First-principles data

Cu in Fm-3m, no. 225, ordered Os-for-Cu substitution (1 per 16 Cu sites), Cu<sub>15</sub>Os, neutral, Im-3m symmetry | PBEsol | mean lattice constant a (of the host's cell): 3.586 Å
Ge in Fd-3m, ordered alloy with Si on 1 of 32 Ge sites, neutral Ge31Si cell of symmetry I-43m | r2SCAN | mean lattice constant a (of the host's cell): 5.670 Å
W in Im-3m, ordered alloy with V on 1 of 16 W sites, neutral W15V cell of symmetry Pm-3m | PBEsol | mean lattice constant a (of the host's cell): 3.143 Å